- Sn$_{5}$O$_{6}$ (No. 14): r2SCAN+rVV10 magnetization M 0.00 Bohr magnetons per atom
- B2TeO6 (P-1): r2SCAN+D4 bulk modulus 50 GPa